First-principles data

trigonal indium gallium aluminum nitride (InGaAlN$_{3}$) [#156], -2.4% biaxial strain in the (0001) plane by PBEsol on HSE06 bands with spin–orbit coupling → electron mobility at 300 K (mean over directions) 920.4 cm²/(V s), electron mobility at 300 K (in the strained plane, on average) 779.4 cm²/(V s), electron mobility at 300 K (normal to the strained plane) 1202 cm²/(V s), hole mobility at 300 K (mean over directions) 24.18 cm²/(V s), hole mobility at 300 K (in the strained plane, on average) 35.38 cm²/(V s), hole mobility at 300 K (normal to the strained plane) 1.801 cm²/(V s)
wurtzite AlN [P63mc], at 8 GPa by PBEsol on HSE06 bands with spin–orbit coupling → electron mobility at 300 K (mean over directions) 639.7 cm²/(V s), electron mobility at 300 K (in the basal plane) 756.2 cm²/(V s), electron mobility at 300 K (along c) 406.7 cm²/(V s), hole mobility at 300 K (mean over directions) 63.41 cm²/(V s), hole mobility at 300 K (in the basal plane) 27.31 cm²/(V s), hole mobility at 300 K (along c) 135.6 cm²/(V s); vs experimental value: AlN (P63mc) at ambient pressure: electron mobility = 426 cm²/(V s), hole mobility = 14 cm²/(V s) (298 K); AlN (wurtzite, P63mc) at ambient pressure: hole mobility = 14 cm²/(V s) (300 K, intrinsic)
antifluorite sodium selenide, at 1 GPa by PBEsol on HSE06 bands with spin–orbit coupling → electron mobility at 300 K (mean over directions) 117.3 cm²/(V s)
trigonal ordered Sc$_{0.5}$Al$_{0.5}$N [#156], -3% biaxial strain in the (0001) plane by PBEsol on HSE06 bands with spin–orbit coupling → electron mobility at 300 K (mean over directions) 47.89 cm²/(V s), electron mobility at 300 K (in the strained plane, on average) 70.66 cm²/(V s), electron mobility at 300 K (normal to the strained plane) 2.352 cm²/(V s), hole mobility at 300 K (mean over directions) 20.38 cm²/(V s), hole mobility at 300 K (in the strained plane, on average) 22.71 cm²/(V s), hole mobility at 300 K (normal to the strained plane) 15.73 cm²/(V s)
zinc-blende BP [F-43m], at 5 GPa by PBEsol on HSE06 bands with spin–orbit coupling → electron mobility at 300 K (mean over directions) 1335 cm²/(V s), hole mobility at 300 K (mean over directions) 988.5 cm²/(V s); vs experimental value: BP (zincblende, F-43m) at ambient pressure: electron mobility = 40 cm²/(V s) (300 K, approximate), hole mobility = 500 cm²/(V s) (300 K, heavy holes)
CdTe (cadmium telluride), +1.5% uniaxial strain along [001] by PBEsol on HSE06 bands with spin–orbit coupling → electron mobility at 300 K (mean over directions) 1292 cm²/(V s), electron mobility at 300 K (along the stress) 1285 cm²/(V s), electron mobility at 300 K (across the stress, on average) 1296 cm²/(V s), hole mobility at 300 K (mean over directions) 107.8 cm²/(V s), hole mobility at 300 K (along the stress) 95.49 cm²/(V s), hole mobility at 300 K (across the stress, on average) 114.0 cm²/(V s); vs experimental value: unstrained CdTe (F-43m): hole mobility = 100 cm²/(V s) (maximum value); unstrained CdTe (zincblende, F-43m): electron mobility = 1000 cm²/(V s) (300 K)
ZnTe (zinc telluride), +0.8% biaxial strain in the (001) plane by PBEsol on HSE06 bands with spin–orbit coupling → electron mobility at 300 K (mean over directions) 1419 cm²/(V s), electron mobility at 300 K (in the strained plane, on average) 1418 cm²/(V s), electron mobility at 300 K (normal to the strained plane) 1421 cm²/(V s), hole mobility at 300 K (mean over directions) 177.3 cm²/(V s), hole mobility at 300 K (in the strained plane, on average) 164.4 cm²/(V s), hole mobility at 300 K (normal to the strained plane) 203.0 cm²/(V s); vs experimental value: unstrained ZnTe (F-43m): hole mobility = 100 cm²/(V s) (298 K); unstrained ZnTe (zincblende, F-43m): electron mobility = 340 cm²/(V s) (300 K, intrinsic)
antifluorite rubidium selenide, at 1 GPa by PBEsol on HSE06 bands with spin–orbit coupling → electron mobility at 300 K (mean over directions) 64.91 cm²/(V s)